DFT results

r²SCAN+SOC run on Mo₅CuAl₂ (P-4m2) finished: density of electronic states g(E) within roughly 0.4 eV on either side of the Fermi level = 0.578 states/eV per atom